Simulation summary

Crystal & Symmetry & Case & Theory & Remark & Result \\
\hline
Al$_{9}$Ni$_{2}$Rb & #191 & (10$\bar{1}$0) facet, nonmagnetic calculation & DFT-r2SCAN & - & surface energy 1.0 J/m2 \\
Li2TcI6 & R-3 & - & r²SCAN+rVV10 & - & density 4.96 g/cm³; energy above competing phases -20 meV/atom; cohesive energy 2.79 eV/atom \\
defect chalcopyrite ZnGa2Se4 & I-4 & - & r²SCAN+rVV10 & - & net magnetic moment 0.0 μB/atom \\
LiAlGeS4 & I-4 & (211) surface & r²SCAN+rVV10 & may be polar & surface energy 0.8 J/m2 \\